Calculated properties

At the r²SCAN+rVV10 level, a Cl atom (bonded to Hf; one of 4 alike) of intact adsorbed HfCl4 on dried amorphous SiO2, with strained, exposed Si and 1.4 free OH per nm² (coverage 0.69 per nm²) (remark: one small patch, and a learned potential made the glass; the surface is metastable, as it has a lower form; at best metastable, as a reacted form is lower) shows a chlorine–hafnium bond length of 2.36 Å and a vertical offset Δz from the highest non-H atom of the pre-adsorption surface of 0.8 Å.
At the PBEsol on HSE06 geometries level, a hydrogen–vacancy defect pair (H_i–Vac_In) in indium gallium zinc oxide (InGaZnO4) (P2/m) (Ga and Zn ordered in rows, charge -1, spin 1/2, on the In site with 6 O at a mean 2.19 Å, about Cs symmetry, nucleus: Ga with 5 O at 1.87 to 2.20 Å, 4.63 Å from the atom with the most spin, mean of 2 alike) (remark: the isotropic part lacks core polarization) shows a ⁶⁹Ga isotropic hyperfine coupling of -9.19 MHz and an anisotropic part (A∥ − a_iso)/2 of the ⁶⁹Ga hyperfine interaction of 0.45 MHz.